First-principles data

## W2IrPt (space group Pmm2), 3 + 3 superlattice
r2SCAN-L results
density of states within about 0.4 eV of the Fermi level: 0.545 states/eV per atom

## orthorhombic Cu4Ge2Se3S3 (space group Pmm2), 1/1 superlattice
DFT (PBEsol) results
density of states within about 0.4 eV of the Fermi level: 0.177 states/eV per atom

## tetragonal V2CrAl (space group P42/mmc)
v2-sregTM results
density of states within about 0.4 eV of the Fermi level: 1.225 states/eV per atom

## tetragonal MnCoFe2Al8 (space group P4/mmm), 1/1 superlattice
DFT-LDA results
density of states within about 0.4 eV of the Fermi level: 0.485 states/eV per atom
spin polarisation near the Fermi level: -26.71 %
largest spin moment on one atom: 0.882 μB